Task: estimate the PET-OMAD-S (machine-learned potential) result for Sn5Si7 [P3m1].
Answer: volume 25.6 Å^3/atom

Task: estimate the DFT (PBEsol) result for hafnium niobium nitride (HfNbN2) [P-3m1] (SL with (m, n) = (2, 2)).
Answer: volume 10.9 Å^3/atom